Computed values

When Na2Ag2TiS4 [C222] is calculated with HSE, the atomic volume is 24.6 Å3/atom.

When tetragonal Ge2 S8 Si1 Sn1 [P4̄] is calculated with HSE, the atomic volume is 25.3 Å3/atom.

When monoclinic Bi1 Sb1 Se2 Te1 [P2₁/m] is calculated with HSE06+D3(BJ), the atomic volume is 28.1 Å3/atom.

When cubic In2 Ni1 [Fm3̄m] is calculated with DFT-LDA, the atomic volume is 18.6 Å3/atom.